* SiO2 (amorphous, densified), one NH3 molecule, at one cell's lowest site, centred 2.37 Å from the nearest atom of the undisturbed glass, closest contact N to Si 2.05 Å, at rest: r2SCAN+rVV10 (remark: the glass is a bond-switching model) highest harmonic frequency of the guest (host atoms fixed) 3540 cm^-1, guest harm. vib. freq. (2nd highest, glass fixed) 3520 cm^-1, guest harm. vib. freq. (3rd highest, glass fixed) 3420 cm^-1, rigid-host harmonic frequency ω of guest mode 4 (in descending order of frequency) 1620 cm^-1, rigid-host harmonic frequency ω of guest mode 5 (in descending order of frequency) 1600 cm^-1, rigid-host harmonic frequency ω of guest mode 6 (in descending order of frequency) 1300 cm^-1